DFT results

Q: What does r2SCAN with HSE06 band edges + a polaron self-interaction correction give for Ga on Ge's site in rutile GeO2 (P42/mnm) (remark: this method missed its lab check on levels)?
A: The zero-phonon energy for electron capture at a centre of charge 0 is 3.10 eV, the relaxation energy for electron capture in charge state 0 is 1.03 eV, the mean phonon energy ħω for electron capture at q = 0 is 64 meV, the S (Huang–Rhys, lower bound) for e⁻ capture at q = 0 is 16.0, the classical barrier for nonradiative electron capture in the 0 charge state is 1.05 eV and the free-to-bound emission linewidth at 300 K (electron capture in charge state 0) is 0.66 eV.